gaseous Fe(CO)3(NH3), name: amminetricarbonyliron | binary-encounter-Bethe (BEB) theory on G0W0 levels//ωB97X-D3(BJ) (remark: not checked against measurements) | peak electron-impact TICS 17.5 Å² | incident electron energy at maximum ionization cross section 93 eV
gaseous IrH(CO)4, name: tetracarbonylhydridoiridium | binary-encounter-Bethe (BEB) theory on G0W0 levels//ωB97X-D3(BJ) (remark: not checked against measurements) | peak electron-impact TICS 18.2 Å² | incident electron energy at maximum ionization cross section 87 eV
gaseous IrO2F2, name: difluorodioxoiridium | binary-encounter-Bethe (BEB) theory on G0W0 levels//ωB97X-D3(BJ) (remark: not checked against measurements) | peak electron-impact TICS 10.0 Å² | incident electron energy at maximum ionization cross section 104 eV
gaseous Si2Me6, name: hexamethyldisilane | binary-encounter-Bethe (BEB) theory on G0W0 levels//ωB97X-D3(BJ) (remark: this method missed its lab check) | peak electron-impact TICS 27.0 Å²